Crystal  Space group  System  Theory  Remark  Result
F/Si(100)-(2×1) (1 ML, one F per dimer atom)  -  N atom (bonded to 2 C and Zr; one of 3 alike) of intact adsorbed Zr(NMe2)4, adsorbed at a surface density of 0.85 × 10¹⁴ per cm²  HSE06 ΔSCF on r2SCAN+rVV10 geometries  not checked against measurements; at best metastable, as a reacted form is lower  ΔEb(N 1s) vs. gas-phase Zr[N(CH3)2]4 (N bonded to 2 C and Zr) 0.75 eV
adsorbate-free buckled-dimer Ge(100)-p(2×2) surface  -  one impact of a neutral 15 eV Ar atom, impinging along the normal, 0.1 Å off the middle of the widest gap between top atoms, lateral distances 1.88 Å to Ge sitting 1.6 Å below the top and 0.26 Å to Ge sitting 3.0 Å below the top, 0 K slab, when the force on the projectile peaks  r2SCAN+rVV10 on r2SCAN geometries  not checked against measurements; one trajectory, not a mean  E_pot relative to the resting slab plus the isolated projectile 10.59 eV
(CH₃)₂NNH₂* dissociation into N(CH₃)₂* and NH₂* on Rh(111) with 9.9 preadsorbed CO per nm²  -  slab area 1.01 × 10⁻¹⁴ cm² per cell  harmonic transition-state theory on r2SCAN+rVV10//rev-vdW-DF2  the same calculation in rev-vdW-DF2 missed its lab check on clean surfaces' barriers; the surface itself rearranges; the energy of spin polarization is rev-vdW-DF2's; the layer rearranges into a higher form than its reference, and a lower one may exist; the saddle is mainly another motion than the bond's breaking; the slab's lower magnetic state isn't used; may be too fast, as any rise to the separated fragments isn't counted  200 °C forward rate constant, log10(k/s⁻¹) -4.5; 300 °C forward rate constant, log10(k/s⁻¹) -1.2; 400 °C forward rate constant, log10(k/s⁻¹) 1.1
the intermediate in the aqueous cleavage of the Si-Si bond of Si(SiH3)(OH)2-SiH3 (a cluster model of silicon) by HF  -  4 further explicit waters, etchant at 1 mol/L, associative path; at this point: adduct  B3LYP-D4/C-PCM  -  Si(central)–Si(leaving) bond length 2.359 Å; interatomic distance between Si and F in the new bond 1.789 Å; new bond–leaving group bond angle 87 deg
amorphous In-Ga-Zn-O (In:Ga:Zn = 2:1:1)  -  O atom (bonded to 2 In and 1 Zn; 2.98 Å from the defect) at an O vacancy holding one H (charge -1; as H on metal; the missing O was bonded to 3 In and 1 Zn; nearest metals Zn at 1.7 Å, In at 1.9 Å, In at 2.0 Å, In at 2.4 Å and Ga at 3.7 Å)  HSE06 on r2SCAN geometries  such values missed their lab check; a learned potential made the glass; it may ionize in a larger cell; metals trap two of the electrons, and in HSE06 such forms are almost never as stable as charge +1  ¹⁷O C_Q 3.30 MHz
gas-phase ion-pair formation e⁻ + La(NH2)(OEt)2 → La(NH2)(OEt)⁺ + OEt⁻ + e⁻  -  -  CCSD(T)//ωB97X-D3(BJ)  not checked against measurements  thermochemical reaction threshold ΔE(0 K) 7.85 eV
In-Zn-O in the amorphous phase (In:Zn at. ratio 1:1)  -  O atom (of a hydroxyl; neighbours In at 2.08 Å (which has 5 O), In at 2.29 Å (6 O), In at 2.44 Å (6 O); H at 0.971 Å; 0.97 Å from the defect) at interstitial H (charge -1; as a hydroxyl; nearest metals In at 2.6 Å, In at 2.7 Å, In at 3.2 Å, In at 3.2 Å and In at 3.4 Å)  LAK ΔSCF on r2SCAN geometries  a learned potential made the glass; it may ionize in a larger cell; metals trap two of the electrons, and in HSE06 such forms are almost never as stable as charge +1; without the cell's charged background, about 0.2 eV higher per unit of positive charge  ΔBE(O 1s) relative to the O mean in the defect-free film 1.71 eV
Ni3Al  Pm-3m  L12 structure, in tension along [111], other stresses relaxed  PBEsol  this method missed its lab check; in PBEsol an instability sets in before the peak  tensile σ_ideal (first true-stress peak) 36.8 GPa; σ_ideal/E 0.105
the reaction Zn(C2H5)(dmap)* → Zn(C2H5)* + dmap* on Ni(111)  -  dmap: 1-dimethylamino-2-propoxide  harmonic transition-state theory on optB88-vdW//rev-vdW-DF2  the same calculation in rev-vdW-DF2 missed its lab check on barriers  200 °C forward rate constant, log10(k/s⁻¹) 10.8; 300 °C forward rate constant, log10(k/s⁻¹) 11.2; 400 °C forward rate constant, log10(k/s⁻¹) 11.5; log10 kb (s⁻¹ per site, unit coverages) at 300 °C 7.7; log10 of the reactive sticking coefficient at 300 °C 0.0
Zr₂Al₂O₇ (amorphous)  -  reaction Zr-O + HBr → Zr-Br + H-O of one molecule with one Zr-O bond, for cleavage of one typical Zr–O bond of length 2.19 Å, Zr center bound to 7 O, departing O bound to 1 Al and 3 Zr, angles at O of 101°, 105° and 114° to the bond  r2SCAN+rVV10  a learned potential made the glass; other bonds change too; the attacked bond doesn't fully break  ZPVE contribution to the reaction energy ΔEr (w.r.t. the gas-phase reactant and guest-free glass) 0.17 eV
an extra He atom in amorphous TiN  -  mean over cells, no tunneling  RPBE + harmonic transition-state theory on rescaled r2SCAN geometries and vibrations  not checked against measurements; for H in metallic glasses such barriers are mostly above the measured ones; a learned potential made the glass; may be off by several orders of magnitude  log₁₀ D (D in m²/s) at 25 °C -41.8; log₁₀ D (D in m²/s) at 100 °C -34.8; log₁₀ D (D in m²/s) at 400 °C -22.3
(2×2)-O/Ru(0001) (0.25 ML, hcp hollow)  -  F atom (bonded to S; one of 2 alike) of intact adsorbed SF4, adsorbed at a surface density of 0.99 × 10¹⁴ per cm²  r2SCAN on r2SCAN+rVV10 geometries  at best metastable, as a reacted form is lower; a bond of the surface opens  Bader charge on F in the ground state -0.64 e; Bader atomic charge q(F) in the core-hole final state, hole charge counted 0.02 e; adsorbate's uptake of Bader electrons in response to core ionisation (overstates the charge transfer) 0.71
Ga-Zn-O in the amorphous phase (Ga:Zn at. ratio 1:1)  -  O atom (bonded to 2 Ga at 1.82 to 1.83 Å), defect-free, melt-quenched sample 8  r2SCAN with semicore states  such values missed their lab check; a learned potential made the glass; the sign means little, as η is near 1  ¹⁷O C_Q -4.88 MHz
bare (001) surface of C54-TiSi₂  -  surface Ti atom (bonded to 7 Si, and to S of the adsorbate; 0.1 Å below the adsorbate-free surface's top heavy atom) beside adsorbed atomic S, adsorbed at a surface density of 0.64 × 10¹⁴ per cm²  r2SCAN+rVV10  the thin slab distorts; the surface is metastable, as it has a lower form  d_min(Ti–Si) 2.53 Å; largest bond length d(Ti–Si) 2.99 Å; Ti–S bond length to the adsorbate 2.75 Å
SrO-terminated tetragonal SrTiO₃(001), initially clean, with 7.4 HCl nm⁻² adsorbed  -  removal of one surface atom as SrCl2(g), periodic surface cell, 1.21 nm² in area  RPBE//r2SCAN+rVV10  not checked against measurements; a rebuilt layer, which a real surface needn't reach; an upper bound  ΔE_removal at the most favorable site found, with any ligands drawn from the surface 2.57 eV
amorphous Ga-Zn oxide (Ga:Zn = 1:5)  -  O atom (bonded to 1 Ga and 2 Zn; 2.96 Å from the defect) at interstitial H (charge +1; as a hydroxyl; nearest metals Zn at 2.3 Å, Zn at 2.4 Å, Zn at 2.4 Å, Ga at 2.6 Å and Zn at 3.1 Å)  r2SCAN  such values missed their lab check; a learned potential made the glass; includes a lasting rearrangement of the glass  ¹⁷O C_Q 4.61 MHz; quadrupole asymmetry parameter η 0.15